Calculated properties

Compound & Symmetry & Method & Result \\
\hline
AlMg5Y6 & Cmmm & DFT (r2SCAN) & elastic constant (C44) 51.4 GPa; elastic constant (C55) 50.7 GPa; elastic constant (C66) 14.6 GPa \\
C8H12BGaIN4S2 & C2/m & r2SCAN+rVV10 shifted to the HSE06 gap & refractive index at 589 nm (at 45° from a) 1.84; refractive index at 589 nm (along b) 1.90; refractive index at 589 nm (at 13° from c) 2.14 \\